* SiN:H (amorphous, H content 20 at.%, model Si44N62H26), reaction Si-H + H2S → Si-SH + H2 of one molecule with one Si-H bond, one representative 1.48 Å bond, attacked Si coordinated by 2 H and 2 N, leaving H by 1 Si: transition-state theory on r2SCAN+rVV10 (remark: not checked against measurements; the glass is a bond-switching model; other bonds change too; includes the molecule's move from another atom, where it may react more easily; no tunnelling or back reaction) log10(A/s⁻¹) at 25 °C (ZPE term included in A) 14.3, log10 rate coefficient (s⁻¹, molecule already at the bond, 400 °C) 5.6, log10(A/s⁻¹) at 400 °C (ZPE term included in A) 13.8, log10 rate coefficient (s⁻¹, molecule already at the bond, 900 °C) 9.0, log10(A/s⁻¹) at 900 °C (ZPE term included in A) 13.7
* Si36N22C28H54 model of a-SiCN:H at 39 at% H, reaction Si-H + H2 → Si-H + H2 of one molecule with one Si-H bond, at one 1.48 Å Si–H bond selected for a low transition-state energy, attacked Si coordinated by 1 H and 3 C, leaving H by 1 Si: transition-state theory on r2SCAN+rVV10 (remark: not checked against measurements; the glass is a bond-switching model; other bonds change too; the highest of 2 saddles; rough, as the saddle's unstable mode wasn't resolved; no tunnelling or back reaction) log10(A/s⁻¹) at 25 °C (ZPE term included in A) 11.6, log10 rate coefficient (s⁻¹, molecule already at the bond, 400 °C) -0.8, log10 per-bond rate (s⁻¹, equilibrated with 1 bar of gas, 400 °C) -7.4, log10(A/s⁻¹) at 400 °C (ZPE term included in A) 11.2, log10 rate coefficient (s⁻¹, molecule already at the bond, 900 °C) 4.2, log10 per-bond rate (s⁻¹, equilibrated with 1 bar of gas, 900 °C) -1.5
* a-SiC:H with 42 at.% H (modeled as Si40C44H60), reaction Si-C + H2O → Si-OH + H-C of one molecule with one Si-C bond, one 1.92 Å bond chosen for a low-energy saddle point, first shell 1 H + 3 C around the attacked Si and 4 Si around the leaving C, whose remaining bonds make angles of 82°, 110° and 130° with that bond: transition-state theory on r2SCAN+rVV10 (remark: not checked against measurements; the glass is a bond-switching model; rough, as the saddle's unstable mode wasn't resolved; no tunnelling or back reaction) log10(A/s⁻¹) at 900 °C (ZPE term included in A) 12.3
* 7 at.% F-doped silica glass (SiOF) modeled as Si36F8O68, reaction Si-O + H2 → Si-H + H-O of one molecule with one Si-O bond, a single typical 1.62 Å bond between the attacked Si (bound to 4 O) and the leaving O (bound to 2 Si, bond angle 150°): transition-state theory on r2SCAN+rVV10 (remark: not checked against measurements; the glass is a bond-switching model; no tunnelling or back reaction) log10(A/s⁻¹) at 25 °C (ZPE term included in A) 8.6, log10 rate coefficient (s⁻¹, molecule already at the bond, 400 °C) -12.0, log10 per-bond rate (s⁻¹, equilibrated with 1 bar of gas, 400 °C) -13.8, log10(A/s⁻¹) at 400 °C (ZPE term included in A) 8.7, log10 rate coefficient (s⁻¹, molecule already at the bond, 900 °C) -3.3, log10 per-bond rate (s⁻¹, equilibrated with 1 bar of gas, 900 °C) -5.2
* organosilicate glass (SiCOH) with two methyl groups to three Si (modelled as Si27C18O45H54), reaction Si-CH3 + HCl → Si-Cl + CH4 of one molecule with one Si-CH3 bond, at one 1.85 Å bond picked for a low product, with the attacked Si bonded to 3 O and 1 C, and the leaving C to 3 H and 1 Si at angles of 111°, 111° and 111° to the bond: transition-state theory on r2SCAN+rVV10 (remark: not checked against measurements; the glass is a bond-switching model; no tunnelling or back reaction) log10(A/s⁻¹) at 25 °C (ZPE term included in A) 12.2, log10 rate coefficient (s⁻¹, molecule already at the bond, 400 °C) -2.6, log10 per-bond rate (s⁻¹, equilibrated with 1 bar of gas, 400 °C) -7.7, log10(A/s⁻¹) at 400 °C (ZPE term included in A) 12.3, log10 rate coefficient (s⁻¹, molecule already at the bond, 900 °C) 3.7, log10 per-bond rate (s⁻¹, equilibrated with 1 bar of gas, 900 °C) -1.9
* amorphous organosilica (SiCOH) with a quarter of its siloxane linkages replaced by Si-CH2-Si (represented by Si32C16O48H32), reaction Si-O + NH3 → Si-NH2 + H-O of one molecule with one Si-O bond, one site chosen for a low-lying TS, d(Si–O) = 1.62 Å, ∠Si–O–Si = 162°, 4 O on the attacked Si, 2 Si on the leaving O: transition-state theory on r2SCAN+rVV10 (remark: not checked against measurements; the glass is a bond-switching model; no tunnelling or back reaction) log10(A/s⁻¹) at 900 °C (ZPE term included in A) 13.1
* borophosphosilicate glass with three B and two P to 14 Si (modelled as Si28B6P4O75), reaction P=O + HF → P(F)-OH of one molecule with one P=O bond, at one 1.45 Å bond picked for a low transition state, with the attacked P bonded to 4 O, and the double bond's O to 1 P: transition-state theory on r2SCAN+rVV10 (remark: not checked against measurements; the glass is a bond-switching model; other bonds change too; the highest of 2 saddles; rough, as the saddle's unstable mode wasn't resolved; a higher saddle may lie on the way; no tunnelling or back reaction) log10(A/s⁻¹) at 900 °C (ZPE term included in A) 12.5
* bond-switching model of amorphous SiO2 at normal density, reaction Si-O + H2O → Si-OH + H-O of one molecule with one Si-O bond, a single typical 1.61 Å bond between the attacked Si (bound to 4 O) and the leaving O (bound to 2 Si, bond angle 166°): transition-state theory on r2SCAN+rVV10 (remark: not checked against measurements; the glass is a bond-switching model; the highest of 2 saddles; rough, as the saddle's unstable mode wasn't resolved; the attacked bond doesn't fully break; a higher saddle may lie on the way; no tunnelling or back reaction) log10(A/s⁻¹) at 25 °C (ZPE term included in A) 10.9, log10 rate coefficient (s⁻¹, molecule already at the bond, 400 °C) -3.6, log10 per-bond rate (s⁻¹, equilibrated with 1 bar of gas, 400 °C) -7.0, log10(A/s⁻¹) at 400 °C (ZPE term included in A) 10.7, log10 rate coefficient (s⁻¹, molecule already at the bond, 900 °C) 2.4, log10 per-bond rate (s⁻¹, equilibrated with 1 bar of gas, 900 °C) -1.9
* amorphous SiOCN containing 11 atomic percent hydrogen (modeled as Si40O40N18C10H14), reaction Si-N + HF → Si-F + H-N of one molecule with one Si-N bond, cleavage of one 1.73 Å bond selected for a low-lying TS, attacked Si coordinated to 3 O and 1 N, departing N to 1 H and 2 Si at 116° and 116° relative to the cleaved bond: transition-state theory on r2SCAN+rVV10 (remark: not checked against measurements; the glass is a bond-switching model; the highest of 2 saddles; no tunnelling or back reaction) log10(A/s⁻¹) at 25 °C (ZPE term included in A) 11.7, log10 rate coefficient (s⁻¹, molecule already at the bond, 400 °C) 7.2, log10 per-bond rate (s⁻¹, equilibrated with 1 bar of gas, 400 °C) 5.6, log10(A/s⁻¹) at 400 °C (ZPE term included in A) 12.3, log10 rate coefficient (s⁻¹, molecule already at the bond, 900 °C) 9.5, log10 per-bond rate (s⁻¹, equilibrated with 1 bar of gas, 900 °C) 5.4
* Si22C22O33H66 supercell representing low-k OSG (SiCOH) with one terminal methyl per Si, reaction Si-CH3 + HCl → Si-Cl + CH4 of one molecule with one Si-CH3 bond, one bond selected for low E_product, r = 1.85 Å, θ(Si–C–X) = 110°/111°/112°, nearest neighbors of attacked Si: 2 O and 2 C, of leaving C: 3 H and 1 Si: transition-state theory on r2SCAN+rVV10 (remark: not checked against measurements; the glass is a bond-switching model; no tunnelling or back reaction) log10(A/s⁻¹) at 900 °C (ZPE term included in A) 12.3
* Si2N2O (amorphous), reaction Si-N + HBr → Si-Br + H-N of one molecule with one Si-N bond, one bond picked for low TS energy, r = 1.72 Å, attacked Si coordination: 1 O + 3 N, leaving N coordination: 3 Si (87°, 122° to the bond): transition-state theory on r2SCAN+rVV10 (remark: not checked against measurements; a learned potential made the glass; the highest of 2 saddles; the attacked bond doesn't fully break; no tunnelling or back reaction) log10(A/s⁻¹) at 25 °C (ZPE term included in A) 13.6, log10 rate coefficient (s⁻¹, molecule already at the bond, 400 °C) 11.5, log10 per-bond rate (s⁻¹, equilibrated with 1 bar of gas, 400 °C) -0.1, log10(A/s⁻¹) at 400 °C (ZPE term included in A) 13.0, log10 rate coefficient (s⁻¹, molecule already at the bond, 900 °C) 12.0, log10 per-bond rate (s⁻¹, equilibrated with 1 bar of gas, 900 °C) 2.1
* PSG with a cation fraction P/(P + Si) of 1/9 (model Si32P4O74), reaction Si-O + HF → Si-F + H-O of one molecule with one Si-O bond, one site chosen for a low-lying TS, d(Si–O) = 1.63 Å, ∠Si–O–Si = 127°, 4 O on the attacked Si, 2 Si on the leaving O: transition-state theory on r2SCAN+rVV10 (remark: not checked against measurements; the glass is a bond-switching model; no tunnelling or back reaction) log10(A/s⁻¹) at 900 °C (ZPE term included in A) 12.1
* amorphous SiBCN containing 8 atomic percent hydrogen (modeled as Si28B24N54C8H10), reaction Si-C + NH3 → Si-NH2 + H-C of one molecule with one Si-C bond, at one 1.77 Å bond picked for a low transition state and for a low product, with the attacked Si bonded to 2 N and 1 C, and the leaving C to 1 B and 2 Si at angles of 110° and 117° to the bond: transition-state theory on r2SCAN+rVV10 (remark: not checked against measurements; the glass is a bond-switching model; the attacked bond doesn't fully break; no tunnelling or back reaction) log10(A/s⁻¹) at 25 °C (ZPE term included in A) 15.6, log10(A/s⁻¹) at 400 °C (ZPE term included in A) 14.3, log10(A/s⁻¹) at 900 °C (ZPE term included in A) 13.9
* Ta2O5 (amorphous), reaction Ta-O + HF → Ta-F + H-O of one molecule with one Ta-O bond, one bond chosen as representative, 2.07 Å long, coordination 6 O at the attacked Ta and 3 Ta at the leaving O, angles to the bond at that O 106° and 106°: transition-state theory on r2SCAN+rVV10 (remark: not checked against measurements; a learned potential made the glass; other bonds change too; the attacked bond doesn't fully break; a higher saddle may lie on the way; no tunnelling or back reaction) log10(A/s⁻¹) at 25 °C (ZPE term included in A) 14.1, log10(A/s⁻¹) at 400 °C (ZPE term included in A) 13.2, log10(A/s⁻¹) at 900 °C (ZPE term included in A) 13.0
* Si4O5N2 (amorphous), reaction Si-O + HF → Si-F + H-O of one molecule with one Si-O bond, representative scissile bond of 1.61 Å, attacked Si center bearing 2 O and 2 N, departing O 2-fold coordinated by Si with a bond angle of 167°: transition-state theory on r2SCAN+rVV10 (remark: not checked against measurements; a learned potential made the glass; other bonds change too; a higher saddle may lie on the way; no tunnelling or back reaction) log10(A/s⁻¹) at 900 °C (ZPE term included in A) 12.4